rhombohedral Sc$_{2}$Zn$_{2}$MgO$_{6}$ (R3m)
functional: optB88-vdW
volume: 12.4 Å³ per atom

tetragonal Al$_{3}$Ga$_{2}$Sb$_{5}$ (I$\bar{4}$m2)
functional: r2SCAN+SOC
volume: 29.2 Å³ per atom

orthorhombic MoVP$_{2}$ (Pmc2$_{1}$)
functional: N12
volume: 13.2 Å³ per atom

rhombohedral Pb$_{2}$Ge$_{3}$S$_{2}$Se$_{3}$ (R3m), pressure: 0.5 GPa
functional: PET-OMat-S (machine-learned potential)
volume: 24.7 Å³ per atom

rhombohedral AuYO$_{2}$ (R$\bar{3}$m)
functional: DFT (r2SCAN)
volume: 16.5 Å³ per atom

tetragonal CuRhHf$_{4}$ (P4/mmm)
functional: r2SCAN+SOC
volume: 18.6 Å³ per atom

RuB (P63/mmc)
functional: mBEEF
volume: 9.9 Å³ per atom

tetragonal Pb$_{5}$SSe$_{3}$Te (I4mm)
functional: SOGGA
volume: 28.5 Å³ per atom